## Y4PdPtN4 (space group Cmmm)
PET-OMat-S (machine-learned potential) results
remark: without LO-TO splitting
top optical phonon: 608 cm-1

## Cd1 Mg3 N2 O1 (space group No. 123)
DFT (PBEsol) results
remark: without LO-TO splitting
top optical phonon: 626 cm-1

## Ca1 Rh3 Sn2 (space group No. 191)
DFT-LDA results
remark: without LO-TO splitting
top optical phonon: 273 cm-1

## C4H6N2Te2Ge (space group Pmmn), at 1 GPa
rVV10 results
remark: without LO-TO splitting
top optical phonon: 3077 cm-1

## Al2 Mn7 (space group No. 164)
PET-OMat-S (machine-learned potential) results
remark: without LO-TO splitting
top optical phonon: 392 cm-1

## Au1 Cu2 Y3 (space group No. 123)
DFT (PBEsol) results
remark: without LO-TO splitting
top optical phonon: 165 cm-1

## Ag1 Au2 Sn1 (space group No. 160)
HSE06 hybrid DFT results
remark: without LO-TO splitting
top optical phonon: 145 cm-1

## ordered HgSi$_{0.25}$Ge$_{0.75}$ (space group No. 25)
PET-MAD-S 1.6 (machine-learned potential) results
remark: without LO-TO splitting
top optical phonon: 381 cm-1

## Al9 Co2 Cu4 (space group No. 164)
SevenNet-0 (machine-learned potential) results
remark: without LO-TO splitting
top optical phonon: 331 cm-1

## Hf4Rh4Sb3As (space group P-43m)
SevenNet-l3i5 (machine-learned potential) results
remark: without LO-TO splitting
top optical phonon: 209 cm-1

## Cu1 Ga1 Ni2 (space group No. 123)
PET-OMat-S (machine-learned potential) results
remark: without LO-TO splitting
top optical phonon: 267 cm-1

## Al1 Co1 Cr1 (space group No. 107)
MACE-MPA-0 (machine-learned potential) results
remark: doubtful: it relaxed to a cell whose proportions differ from the given one's by over 8%; without LO-TO splitting
top optical phonon: 306 cm-1

## Ag1 Au1 Ni1 Sb1 (space group No. 156)
r2SCAN meta-GGA results
remark: without LO-TO splitting
top optical phonon: 230 cm-1

## As1 P1 Sr2 Zn1 (space group No. 36)
SevenNet-0 (machine-learned potential) results
remark: without LO-TO splitting
top optical phonon: 221 cm-1

## C2 Cl16 Si6 (space group No. 2), at 4.5 gigapascals
HSE06+D3(BJ) results
remark: without LO-TO splitting
top optical phonon: 943 cm-1

## Ag1 In1 S1 Te1 (space group No. 160)
HSE06 hybrid DFT results
remark: without LO-TO splitting
top optical phonon: 212 cm-1

## Cu1 In1 Sb1 (space group No. 107)
DFT (PBEsol) results
remark: without LO-TO splitting
top optical phonon: 123 cm-1

## Na1 Rh1 S2 (space group No. 166)
PET-OMat-S (machine-learned potential) results
remark: without LO-TO splitting
top optical phonon: 318 cm-1

## Nb3Cu (space group Pm-3n)
PET-OMat-S (machine-learned potential) results
remark: without LO-TO splitting
top optical phonon: 269 cm-1

## O15 Sr1 V10 (space group No. 64), +3% strain applied along the [010] axis
GAM results
remark: doubtful; without LO-TO splitting
top optical phonon: 495 cm-1

## As4 W3 (space group No. 139)
PET-OMAD-S (machine-learned potential) results
remark: without LO-TO splitting
top optical phonon: 257 cm-1

## Mo3 Rh1 (space group No. 223)
r2SCAN meta-GGA results
remark: without LO-TO splitting
top optical phonon: 261 cm-1

## Ni1 Ru5 (space group No. 65)
SevenNet-0 (machine-learned potential) results
remark: without LO-TO splitting
top optical phonon: 221 cm-1

## Co3 Ge4 Ni5 (space group No. 156)
SevenNet-l3i5 (machine-learned potential) results
remark: without LO-TO splitting
top optical phonon: 290 cm-1

## Al4 Co2 Pt1 (space group No. 166)
HSE06 hybrid DFT results
remark: without LO-TO splitting
top optical phonon: 384 cm-1

## S1 Te1 Y1 (space group No. 8)
MACE-MPA-0 (machine-learned potential) results
remark: without LO-TO splitting
top optical phonon: 287 cm-1

## Au2 Mn1 Pt1 (space group No. 123)
PET-OMat-S (machine-learned potential) results
remark: not the ground state; without LO-TO splitting
top optical phonon: 180 cm-1

## MoCo2Cu (space group I4/mmm)
HSE06 hybrid DFT results
remark: without LO-TO splitting
top optical phonon: 260 cm-1

## Ca2 O5 Ti2 (space group No. 123)
DFT (PBEsol) results
remark: without LO-TO splitting
top optical phonon: 636 cm-1

## Sr6N2BiP (space group Fm-3m)
PET-OMAD-S+D3(BJ) (machine-learned potential) results
remark: without LO-TO splitting
top optical phonon: 454 cm-1

## Co1 Sc1 Si2 Zr1 (space group No. 12)
PET-OMat-S (machine-learned potential) results
remark: without LO-TO splitting
top optical phonon: 404 cm-1

## PuB12 (space group Fm-3m)
PET-OMat-S (machine-learned potential) results
remark: without LO-TO splitting
top optical phonon: 1032 cm-1